Simulation summary

zincblende zinc selenide (F-43m), selenium-site arsenic, dopant-favourable growth limit, (Δμ_As, Δμ_Se) = (-0.22, -1.48) eV with respect to the elements; r2SCAN with HSE06 band edges + a polaron self-interaction correction (remark: not checked against measurements); formation energy E_f of the defect with charge 0 for a Fermi level at the top of the valence band 0.98 eV
hexagonal germanium dioxide, carbon interstitial defect, each chemical potential set to the energy per atom of the pure element; HSE06 (remark: a lower state may be missing; not converged with the cell's size; not checked against measurements); formation energy E_f of the defect with charge +4 for a Fermi level at the top of the valence band -6.72 eV
wurtzite ZnO (P63mc), Ir on Zn's site, in the growth that favours it most, with chemical potentials relative to the elements of 0 eV for Ir and -1.86 eV for Zn; r2SCAN with HSE06 band edges (remark: an unsure finite-size correction; not checked against measurements); formation energy E_f of the defect with charge +3 for a Fermi level at the top of the valence band -0.70 eV
zinc orthostannate (Zn2SnO4) (P4122), tin-site hafnium, dopant-favourable growth limit, (Δμ_Hf, Δμ_Sn) = (-5.8, 0) eV with respect to the elements; r2SCAN with HSE06 band edges (remark: not checked against measurements); formation energy E_f of the defect with charge 0 for a Fermi level at the top of the valence band 0.60 eV; formation energy ΔE_f with the Fermi level at the center of the bandgap 0.60 eV
anatase TiO2 (I41/amd), Ca on Ti's site, in the growth that favours it most, with chemical potentials relative to the elements of -6.19 eV for Ca and -7.8 eV for Ti; r2SCAN with HSE06 band edges (remark: not checked against measurements); formation energy E_f of the defect with charge +2 for a Fermi level at the top of the valence band 2.82 eV; formation energy E_f of the defect with charge 0 for a Fermi level at the top of the valence band 4.87 eV; formation energy E_f of the defect with charge -2 for a Fermi level at the top of the valence band 6.70 eV; formation energy ΔE_f with the Fermi level at the center of the bandgap 3.07 eV
2H-molybdenum disulfide (P63/mmc), copper interstitial defect, dopant-favourable growth limit, μ_Cu − μ_Cu(elemental) = 0 eV; r2SCAN+rVV10 with HSE06 band edges + a hydrogenic model with r2SCAN's band mass (remark: a lower state may be missing; not checked against measurements); formation energy E_f of the defect with charge 0 for a Fermi level at the top of the valence band 1.52 eV
2H-molybdenum diselenide, selenium-site arsenic, dopant-favourable growth limit, (Δμ_As, Δμ_Se) = (-0.19, -0.87) eV with respect to the elements; r2SCAN+rVV10 with HSE06 band edges + a hydrogenic model with r2SCAN's band mass (remark: not checked against measurements); formation energy E_f of the defect with charge 0 for a Fermi level at the top of the valence band 1.03 eV
4H-SiC (P63mc), Cd on C's site, on the 2b site with 4 Si neighbours at a mean 1.88 Å, with the pure elements as reservoirs; HSE06 (remark: not checked against measurements); formation energy E_f of the defect with charge 0 for a Fermi level at the top of the valence band 10.13 eV; formation energy E_f of the defect with charge -1 for a Fermi level at the top of the valence band 12.73 eV; formation energy E_f of the defect with charge -2 for a Fermi level at the top of the valence band 15.74 eV
B-niobium pentoxide (C2/c), niobium-site phosphorus, dopant-favourable growth limit, (Δμ_P, Δμ_Nb) = (-1, -2.13) eV with respect to the elements; r2SCAN with HSE06 band edges (remark: not checked against measurements); formation energy E_f of the defect with charge +4 for a Fermi level at the top of the valence band -2.36 eV; formation energy E_f of the defect with charge +3 for a Fermi level at the top of the valence band -0.65 eV; formation energy E_f of the defect with charge +2 for a Fermi level at the top of the valence band 0.01 eV; formation energy E_f of the defect with charge 0 for a Fermi level at the top of the valence band 2.97 eV; formation energy E_f of the defect with charge -1 for a Fermi level at the top of the valence band 7.20 eV; formation energy E_f of the defect with charge -2 for a Fermi level at the top of the valence band 10.83 eV
beta-gallium oxide (C2/m), nitrogen interstitial defect, dopant-favourable growth limit, μ_N − μ_N(elemental) = -1.03 eV; r2SCAN with HSE06 band edges (remark: a lower state may be missing; not checked against measurements); formation energy E_f of the defect with charge +2 for a Fermi level at the top of the valence band 1.87 eV; formation energy E_f of the defect with charge +1 for a Fermi level at the top of the valence band 3.48 eV; formation energy E_f of the defect with charge 0 for a Fermi level at the top of the valence band 5.63 eV; formation energy E_f of the defect with charge -1 for a Fermi level at the top of the valence band 9.48 eV; formation energy E_f of the defect with charge -3 for a Fermi level at the top of the valence band 18.18 eV; formation energy ΔE_f with the Fermi level at the center of the bandgap 5.58 eV
YAl3N4 (Cm), interstitial C, an ordered alloy, with the pure elements as reservoirs; HSE06 (remark: a lower state may be missing; not checked against measurements); formation energy E_f of the defect with charge -1 for a Fermi level at the top of the valence band 5.84 eV; formation energy E_f of the defect with charge -2 for a Fermi level at the top of the valence band 8.86 eV
wurtzite indium nitride, silicon interstitial defect, with the chemical potential of silicon at -2.71 eV with respect to the elemental reference phase; r2SCAN with HSE06 band edges (remark: an unsure finite-size correction; a lower state may be missing; not checked against measurements); formation energy E_f of the defect with charge +4 for a Fermi level at the top of the valence band 0.24 eV; formation energy ΔE_f with the Fermi level at the center of the bandgap 1.60 eV
rhombohedral yttrium oxyfluoride, oxygen-site sulfur, each chemical potential set to the energy per atom of the pure element; HSE06 (remark: not checked against measurements); formation energy E_f of the defect with charge -3 for a Fermi level at the top of the valence band 23.18 eV
alpha-silicon nitride, titanium interstitial defect, dopant-favourable growth limit, μ_Ti − μ_Ti(elemental) = -1.67 eV; r2SCAN with HSE06 band edges (remark: a lower state may be missing; not checked against measurements); formation energy E_f of the defect with charge +2 for a Fermi level at the top of the valence band -2.38 eV; formation energy E_f of the defect with charge +1 for a Fermi level at the top of the valence band 1.29 eV; formation energy E_f of the defect with charge 0 for a Fermi level at the top of the valence band 5.87 eV; formation energy E_f of the defect with charge -1 for a Fermi level at the top of the valence band 11.39 eV; formation energy E_f of the defect with charge -3 for a Fermi level at the top of the valence band 21.77 eV; formation energy ΔE_f with the Fermi level at the center of the bandgap 3.75 eV
h-boron nitride, boron-site tungsten, dopant-favourable growth limit, (Δμ_W, Δμ_B) = (0, -1.75) eV with respect to the elements; r2SCAN+rVV10 with HSE06 band edges (remark: not converged with the cell's size; the defect may not keep this charge in a larger cell; an unsure finite-size correction; not checked against measurements); formation energy E_f of the defect with charge -3 for a Fermi level at the top of the valence band 21.61 eV
zincblende Ge0.5Si0.5, silicon-site copper, dopant-favourable growth limit, (Δμ_Cu, Δμ_Si) = (-0.1, 0) eV with respect to the elements; r2SCAN with HSE06 band edges + a polaron self-interaction correction (remark: not checked against measurements); formation energy E_f of the defect with charge 0 for a Fermi level at the top of the valence band 1.83 eV
rutile SnO2 (P42/mnm), Gd on Sn's site, in the growth that favours it most, with chemical potentials relative to the elements of -8.25 eV for Gd and -3.41 eV for Sn; r2SCAN with HSE06 band edges + a polaron self-interaction correction (remark: the guest's 4f shell is frozen; not checked against measurements); formation energy E_f of the defect with charge 0 for a Fermi level at the top of the valence band 3.29 eV
zinc telluride (ZnTe) (F-43m), fluorine interstitial defect, dopant-favourable growth limit, μ_F − μ_F(elemental) = -3.41 eV; r2SCAN+rVV10 with HSE06 band edges (remark: a lower state may be missing; not checked against measurements); formation energy E_f of the defect with charge +1 for a Fermi level at the top of the valence band 1.41 eV; formation energy E_f of the defect with charge -1 for a Fermi level at the top of the valence band 1.94 eV; formation energy ΔE_f with the Fermi level at the center of the bandgap 0.78 eV
2H-aluminum nitride, aluminum-site yttrium, dopant-favourable growth limit, (Δμ_Y, Δμ_Al) = (-1.03, -0.37) eV with respect to the elements; r2SCAN with HSE06 band edges (remark: not converged with the cell's size; not checked against measurements); formation energy E_f of the defect with charge 0 for a Fermi level at the top of the valence band 2.14 eV; formation energy E_f of the defect with charge -1 for a Fermi level at the top of the valence band 8.05 eV; formation energy ΔE_f with the Fermi level at the center of the bandgap 2.14 eV
hexagonal gallium nitride, nitrogen-site chlorine, dopant-favourable growth limit, (Δμ_Cl, Δμ_N) = (-1.82, -1.3) eV with respect to the elements; r2SCAN with HSE06 band edges + a hydrogenic model with r2SCAN's band mass (remark: not converged with the cell's size; not checked against measurements); formation energy E_f of the defect with charge +1 for a Fermi level at the top of the valence band 1.77 eV; formation energy E_f of the defect with charge 0 for a Fermi level at the top of the valence band 4.96 eV
t-zirconia, zirconium-site gallium, dopant-favourable growth limit, (Δμ_Ga, Δμ_Zr) = (-3.57, -8.96) eV with respect to the elements; r2SCAN with HSE06 band edges (remark: not checked against measurements); formation energy E_f of the defect with charge +1 for a Fermi level at the top of the valence band 0.59 eV; formation energy E_f of the defect with charge 0 for a Fermi level at the top of the valence band 2.31 eV; formation energy E_f of the defect with charge -1 for a Fermi level at the top of the valence band 3.22 eV; formation energy E_f of the defect with charge -2 for a Fermi level at the top of the valence band 9.06 eV; formation energy E_f of the defect with charge -3 for a Fermi level at the top of the valence band 14.09 eV; formation energy ΔE_f with the Fermi level at the center of the bandgap 0.36 eV
beta-molybdenum disilicide (P6222), silicon-site antimony, dopant-favourable growth limit, (Δμ_Sb, Δμ_Si) = (0, -0.49) eV with respect to the elements; r2SCAN with HSE06 band edges (remark: an unsure finite-size correction; not checked against measurements); formation energy E_f of the defect with charge +1 for a Fermi level at the top of the valence band 2.22 eV; formation energy ΔE_f with the Fermi level at the center of the bandgap 2.49 eV
alpha-alumina (R-3c), aluminum-site rhenium, each chemical potential set to the energy per atom of the pure element; HSE06 (remark: a hybrid suits this metal reservoir poorly; not checked against measurements); formation energy E_f of the defect with charge 0 for a Fermi level at the top of the valence band 7.67 eV; formation energy E_f of the defect with charge -1 for a Fermi level at the top of the valence band 13.72 eV; formation energy E_f of the defect with charge -2 for a Fermi level at the top of the valence band 20.84 eV
B3 aluminum arsenide, aluminum-site magnesium, dopant-favourable growth limit, (Δμ_Mg, Δμ_Al) = (-1.28, -1.19) eV with respect to the elements; r2SCAN with HSE06 band edges (remark: not checked against measurements); formation energy E_f of the defect with charge 0 for a Fermi level at the top of the valence band 1.22 eV; formation energy E_f of the defect with charge -1 for a Fermi level at the top of the valence band 1.52 eV; formation energy ΔE_f with the Fermi level at the center of the bandgap 0.48 eV
HfZrO4 (Cmmm), Ti on Zr's site, in the growth that favours it most, with chemical potentials relative to the elements of -7.8 eV for Ti and -9.04 eV for Zr; r2SCAN with HSE06 band edges (remark: the host itself is unstable; the chemical potentials are unsure; not checked against measurements); formation energy E_f of the defect with charge +2 for a Fermi level at the top of the valence band -0.46 eV; formation energy E_f of the defect with charge 0 for a Fermi level at the top of the valence band 0.18 eV; formation energy E_f of the defect with charge -1 for a Fermi level at the top of the valence band 4.03 eV; formation energy E_f of the defect with charge -2 for a Fermi level at the top of the valence band 8.94 eV; formation energy ΔE_f with the Fermi level at the center of the bandgap 0.18 eV
zincblende gallium antimonide (F-43m), copper interstitial defect, dopant-favourable growth limit, μ_Cu − μ_Cu(elemental) = -0.02 eV; r2SCAN+rVV10 with HSE06 band edges (remark: an unsure finite-size correction; a lower state may be missing; the guest may have taken a host atom's site; not checked against measurements); formation energy E_f of the defect with charge -1 for a Fermi level at the top of the valence band 2.31 eV
cubic yttrium oxide (Ia-3), platinum interstitial defect, dopant-favourable growth limit, μ_Pt − μ_Pt(elemental) = 0 eV; r2SCAN with HSE06 band edges (remark: a lower state may be missing; the defect may not keep this charge in a larger cell; not checked against measurements); formation energy E_f of the defect with charge -4 for a Fermi level at the top of the valence band 23.28 eV
rutile MgF2 (P42/mnm), interstitial Li, in the growth that favours it most, with chemical potentials relative to the elements of -0.59 eV for Li; r2SCAN with HSE06 band edges (remark: a lower state may be missing; not checked against measurements); formation energy E_f of the defect with charge +1 for a Fermi level at the top of the valence band -6.14 eV; formation energy ΔE_f with the Fermi level at the center of the bandgap -1.40 eV
zincblende indium arsenide (F-43m), oxygen interstitial defect, dopant-favourable growth limit, μ_O − μ_O(elemental) = -2.71 eV; r2SCAN+rVV10 with HSE06 band edges (remark: a lower state may be missing; not checked against measurements); formation energy E_f of the defect with charge 0 for a Fermi level at the top of the valence band 1.92 eV; formation energy ΔE_f with the Fermi level at the center of the bandgap 1.92 eV
zircon (ZrSiO4), zirconium-site gallium, dopant-favourable growth limit, (Δμ_Ga, Δμ_Zr) = (-3.57, -9.29) eV with respect to the elements; r2SCAN with HSE06 band edges + a polaron self-interaction correction (remark: not checked against measurements); formation energy E_f of the defect with charge 0 for a Fermi level at the top of the valence band 3.43 eV
cubic diamond (carbon), substitutional manganese dopant, dopant-favourable growth limit, (Δμ_Mn, Δμ_C) = (-0.31, 0.12) eV with respect to the elements; r2SCAN with HSE06 band edges (remark: not converged with the cell's size; not checked against measurements); formation energy E_f of the defect with charge +1 for a Fermi level at the top of the valence band 5.88 eV; formation energy E_f of the defect with charge 0 for a Fermi level at the top of the valence band 7.47 eV; formation energy E_f of the defect with charge -1 for a Fermi level at the top of the valence band 10.60 eV; formation energy E_f of the defect with charge -2 for a Fermi level at the top of the valence band 16.74 eV; formation energy ΔE_f with the Fermi level at the center of the bandgap 7.47 eV
2H-tungsten diselenide (P63/mmc), selenium-site oxygen, dopant-favourable growth limit, (Δμ_O, Δμ_Se) = (-3.22, -0.92) eV with respect to the elements; r2SCAN+rVV10 with HSE06 band edges (remark: not checked against measurements); formation energy E_f of the defect with charge 0 for a Fermi level at the top of the valence band 0.71 eV; formation energy ΔE_f with the Fermi level at the center of the bandgap 0.71 eV